Computed values

LaMg4Ga2 (P42/mnm)
functional: DFT (r2SCAN)
density of states at the Fermi level: 0.53 per eV per atom

CaFe2In9 (P6/mmm)
functional: DFT (r2SCAN)
density of states at the Fermi level: 0.34 per eV per atom

Ca2NiAsN (P4/mmm)
functional: DFT (r2SCAN)
density of states at the Fermi level: 0.40 per eV per atom

Cu2Au2Sn (P4/mbm)
functional: DFT (r2SCAN)
density of states at the Fermi level: 0.29 per eV per atom

La2Ni4InSn3 (P-4m2)
functional: DFT (r2SCAN)
density of states at the Fermi level: 0.70 per eV per atom

MgAgGa4 (P2/m)
functional: DFT (r2SCAN)
density of states at the Fermi level: 0.31 per eV per atom

La2PtAs (Cmcm)
functional: r2SCAN+rVV10
density of states at the Fermi level: 0.73 per eV per atom

YWFe6Co5 (Imm2)
functional: DFT (r2SCAN)
density of states at the Fermi level: 0.64 per eV per atom